We ran r²SCAN ΔSCF on r²SCAN+rVV10 geometries on an In atom (in C2H7InNO; bonded to O and N, and to 2 O of the surface) of the adsorbed product of the step O-In(NMe2)2* + H2O → O-In(NMe2)(OH)* + HNMe2 (earlier: In(NMe2)3 monomer binds at O-H and loses NMe2 as HNMe2) on am-InGaZnO₄ with a surface OH concentration of 6.9 per nm² (areal coverage of 0.86 per square nanometer) (remark: its lab check passed, but had no case like this; one small patch, and a learned potential made the glass; the surface is metastable, as it has a lower form; its calibration, in a metal, may not carry over; the product may have lower forms) and found that its E_B(In 3d5/2) (adsorbate-free surface E_vac = 0, calibrated to one experimental line) is 449.89 eV.
We ran HSE06 ΔSCF on r²SCAN+rVV10 geometries on a surface In atom (bonded to 5 O; 1.5 Å below the surface's top heavy atom; one of 6 alike) of fluorinated bixbyite In2O3(111), with 3.4 bridging F per nm² (remark: its lab check passed, but had no case like this; its calibration, in a metal, may not carry over) and found that its indium 3d5/2 ionisation energy referred to the vacuum level and calibrated against one measured line is 450.33 eV.